We ran r2SCAN meta-GGA on Sr2Ag3In6 [P-62m] and found that its mean Bader atomic volume of strontium is 21.3 Å^3, its mean Bader atomic volume of silver is 27.5 Å^3 and its mean Bader atomic volume of indium is 27.5 Å^3.